Calculated properties

- gallium dopant replacing silicon at site 3 of atomic plane 3 (coordinated by 4 Si) at the interface between silicon and amorphous Co0.50Si0.50, sample 2: a tunnelling model on r2SCAN (our DFT code, unrelaxed) log10 of the specific contact resistivity in Ω·cm² -9.37
- S_Ge in the film at the a-Ti0.50Ge0.50/Ge interface (sample 2, site 7, neighbors: 4 Ti, 1 Ge): a tunnelling model on r2SCAN (VASP, relaxed) log10 of the specific contact resistivity in Ω·cm² -9.32
- B-doped a-Ti0.33(Si,Ge)0.67/Si0.5Ge0.5 interface (sample 3, dopant on Si site 2 of the film, next to 2 Ti, 3 Ge and 1 Si): a tunnelling model on HSE06 with spin–orbit coupling log10 of the specific contact resistivity in Ω·cm² -8.87
- Si0.5Ge0.5/amorphous Ti0.33(Si,Ge)0.67 interface (sample 4) with Se in place of Si at site 2 of layer 4 (neighboring atoms: 3 Ge and 1 Si): a tunnelling model on r2SCAN (VASP, relaxed) log10 of the specific contact resistivity in Ω·cm² -9.43
- substitutional Al on Ge site 3 (4 Ti, 2 Ge and 1 Si neighbors) in the amorphous Ti0.50(Si,Ge)0.50 contact film on Si0.5Ge0.5 (sample 4): a tunnelling model on HSE06 with spin–orbit coupling log10 of the specific contact resistivity in Ω·cm² -8.89
- Si0.5Ge0.5/amorphous Ni0.50(Si,Ge)0.50 interface (sample 1) with Ga in place of Si at site 2 of layer 2 (neighboring atoms: 2 Ge and 2 Si): a tunnelling model on r2SCAN (VASP, relaxed) log10 of the specific contact resistivity in Ω·cm² -9.27
- gallium dopant replacing silicon at site 1 of atomic plane 5 (coordinated by 4 Si) at the interface between silicon and amorphous Ti0.50Si0.50, sample 1: a tunnelling model on HSE06 (our DFT code, unrelaxed) log10 of the specific contact resistivity in Ω·cm² -9.23
- boron dopant replacing silicon at site 4 of atomic plane 3 (coordinated by 4 Si) at the interface between silicon and amorphous Ti0.50Si0.50, sample 14: a tunnelling model on HSE06 with spin–orbit coupling log10 of the specific contact resistivity in Ω·cm² -8.91